We ran GGA-PBEsol on a thin film exposing the (010) face of Al2GaP3 (about 12 Å thick ({110} on the underlying cubic axes), with As for the outermost P) and found that its calculated energy band gap is 1.00 eV.

When a neutral vacancy on the Al sublattice in AlGaInSb3 (P3m1) (24-atom cell, from the pure elements) is calculated with GGA-PBE, the defect formation enthalpy ΔH_f is 1.86 eV.

When AlV (P4/mmm) is calculated with GGA-PBE, the DOS near E_F (about ±0.2 eV) is 0.727 states/eV per atom and the avg. Fermi velocity v_F is 3.577 10⁵ m/s.

When the (010) AlAs3GaIn surface (Imm2) (8.2 Å film) is calculated with GGA-PBEsol, the surface energy per unit area is 0.66 J m-2.

We ran GGA-PBE on the neutral O interstitial in beta-zirconium monosilicide (24-atom cell) and found that its greatest distance moved by any host atom is 0.159 angstrom.

When the (001) ordered Ge0.5Si0.5O2 surface (P21/c) (4.7 Å film) is calculated with GGA-PBEsol (remark: doubtful), the surface energy per unit area is 1.08 J m-2.

When a thin film exposing the (100) face of Au3In (about 7 Å thick) is calculated with LDA, the work function is 5.03 eV.

We ran r²SCAN on a H atom occupying a C lattice site (next to 4 Nb and 2 Ta) in ordered Ta0.25Nb0.75C (C2/m) (25% H) and found that its DOS near E_F (about ±0.4 eV) is 0.305 states/eV per atom.

We ran GGA-PBEsol on the (100) Al4CuIr surface (I422) (6.0 Å film) and found that its calculated energy band gap is 0.00 eV.

We ran RPBE on HgMgSe3Zn (P1) and found that its mixing enthalpy with respect to Imm2 HgZn2Se3 and Imm2 HgMg2Se3 is 1.708 meV atom⁻¹.

We ran PET-MAD-S 1.6 (machine-learned potential) on the (100) D022 niobium trialuminide surface (5.8 Å film) and found that its surface energy per unit area is 2.16 J m-2.

We ran LDA on a (001) slab of nickel monosilicide (NiSi) (Pmmn) (9.4 Å film) and found that its DOS near E_F (about ±0.2 eV) is 0.463 states/eV per atom.

We ran r2SCAN+D3(BJ) on the (001) rocksalt sodium fluoride surface (Fm-3m) (4.5 Å film) (remark: doubtful: it includes the strain energy of another functional's geometry) and found that its surface energy per unit area is 0.51 J m-2.

We ran GGA-PBE on the (001) Ge3NbSi3Ta2 surface (C2) (6.7 Å film) and found that its work function is 4.11 eV.

When Nb2O8TiV (C222) is calculated with GGA-PBE, the net magnetic moment μ is 0.21 Bohr magnetons per atom.

We ran GGA-PBE on AlB2BaO7Sc (R3) and found that its G_H is 21.85 GPa, its modulus of elasticity (Hill average) is 59.91 GPa, its ω_max(Γ) of the simulation cell is 1230 cm-1, its mixing enthalpy with respect to R32 BaAl2B2O7 and R32 BaSc2B2O7 is 5.531 meV atom⁻¹, its Poisson's ratio from the Hill-averaged bulk and shear moduli is 0.371 and its isotropic aggregate V_P is 6.085 km/s.

We ran r²SCAN on a neutral vacancy on the Pd sublattice in MgCu2-type BaPd2 (24-atom cell) and found that its DOS near E_F (about ±0.4 eV) is 0.227 states/eV per atom.

When the (11-20) CuPt-ordered InSb0.5As0.5 surface (6.8 Å film) is calculated with RPBE, the ionisation energy is 4.57 eV.

We ran LDA on P substituting for S (site 2 of 3) in Hf2ZrS6 (P-3m1) (1 in 24) (remark: doubtful) and found that its total spin magnetic moment of the cell is 0.004 μ_B and its maximum local spin moment is 0.001 μ_B.

When a neutral C-on-Si antisite defect (site 4 of 4) in C5MoSi4 (R3m) (40-atom cell) is calculated with GGA-PBEsol, the DOS near E_F (about ±0.4 eV) is 0.197 states/eV per atom.

When the (11-20) surface of InAlN2 (R3m) (8.3 Å film) is calculated with GGA-PBEsol, the ionisation energy is 5.19 eV.

We ran GGA-PBEsol on a neutral Ge-on-Sn antisite defect in ordered Sn1.5Ge1.5N4 (P-6) (28-atom cell, from the pure elements) (remark: doubtful: it includes the strain energy of another functional's geometry) and found that its defect formation enthalpy ΔH_f is -0.95 eV.

We ran LDA on the (110) MoNi4V surface (C2/m) (9.8 Å film) and found that its DOS near E_F (about ±0.2 eV) is 1.013 states/eV per atom.

When a thin film exposing the (110) face of CuSn4 (about 8 Å thick, with Au for the outermost Sn) is calculated with GGA-PBE, the calculated energy band gap is 0.00 eV.